compound & space group & theory & remark & bulk modulus [GPa] \\
\hline
In$_2$S$_2$Se & Cc, #9 & GGA-PBEsol & - & 22 \\
strontium gold antimonide (Sr$_2$AuSb) & Amm2, #38 & GAM & doubtful: it relaxed to a cell whose proportions differ from the given one's by over 8% & 28 \\
chromium copper selenide (CrCuSe$_4$) & P2/m, #10 & GGA-PBEsol & - & 46 \\
TaRh2Ga & I4/mmm & GGA-PBEsol & - & 246 \\
CsMg2GaSe4 & I-42m & PET-OMAD-S (machine-learned potential) & - & 36 \\
Mg$_2$BeBN$_3$ & P6$_3$/mmc, #194 & SevenNet-0 (machine-learned potential) & - & 120 \\
TaNi & Cmcm & HSE & - & 232 \\
In$_7$P$_4$Sb$_3$ & R3m, #160 & GGA-PBEsol & - & 53 \\
CsNa2BiBr6 & R3 & GGA-PBEsol & - & 13 \\
K2HSCl & P21/m & GGA-PBEsol & - & 16 \\
CuIn$_3$As$_2$S$_2$ & P$\bar{4}$m2, #115 & HSE & - & 62 \\
W$_4$Se$_5$Te$_3$ & P3m1, #156 & rVV10 & - & 47 \\
copper silver silicide (Cu$_5$AgSi) & P4/mmm, #123 & PET-OMat-S (machine-learned potential) & - & 123 \\
Cd$_5$SSe$_4$ & R3m, #160 & Stillinger-Weber (force field) & - & 55 \\
InAl2P3 & I-4m2 & r²SCAN & - & 83 \\
molybdenum tungsten carbide (MoW$_3$C$_4$) & Cm, #8 & GGA-PBEsol & - & 230 \\
TiGe$_2$O$_6$ & P$\bar{3}$1m, #162 & SevenNet-0 (machine-learned potential) & - & 200 \\
V$_4$Si$_3$Ge & R3, #146 & PET-OMAD-S (machine-learned potential) & - & 175 \\
scandium palladium silicide (ScPd$_2$Si$_2$) & I4/mmm, #139 & HSE & - & 145 \\
intermetallic Lu$_2$PtPd & Fm$\bar{3}$m, #225 & PET-OMAD-S (machine-learned potential) & - & 118 \\
intermetallic ZrIrCuIn & F$\bar{4}$3m, #216 & MACE-MPA-0 (machine-learned potential) & - & 143 \\
Sr$_3$Lu$_2$Ag$_2$O$_5$Se$_2$ & I4/mmm, #139 & SevenNet-l3i5 (machine-learned potential) & - & 77 \\
MgCd2STe2 & C2 & PET-OMat-S (machine-learned potential) & doubtful & 44 \\
intermetallic Rh$_2$PtGa & P4/mmm, #123 & PET-OMat-S (machine-learned potential) & - & 207 \\